Calculated properties

r2SCANh predicts that Li₃SiS (R3̄m, rhombohedral) has an atomic volume of 16 Å^3/atom.
r2SCAN gives the (0001) surface of RbSc(CO3)2 (R-3) an ionization energy of 4.4 eV.
HSE06 gives carborundum (SiC) (P6₃, hexagonal) a calculated direct band gap of 3.38 eV. Experimentally, SiC (cubic, F-43m) has a smallest direct gap of 6.0 eV (300 K).
r2SCAN predicts that Ga₄ZnAs₄Te (I4̄, tetragonal) has a density of 5.36 g/cm3, a formation energy with respect to competing phases of 53 meV atom⁻¹ and a cohesive energy E_c of 3.08 eV/atom.
r2SCAN predicts that the (111) surface of N₄H₁₆KMgZn₆In₂F₂₁ (P1, triclinic) has a surface energy γ of 0.4 J/m^2.
r2SCAN gives the (021) surface of Pt₃W (Pmmn, orthorhombic) a work function of 5.3 eV.
r2SCAN predicts that VTi₂ScO₆ (R3̄, rhombohedral) (remark: the magnetic order is undecided) has a site magnetic moment (max.) of 1.92 μ_B and a magnetic polarization J of 0.00 T.
r2SCAN gives the (103) surface of Ti₄O (Pmmm, orthorhombic) a surface energy γ of 2.3 J/m^2.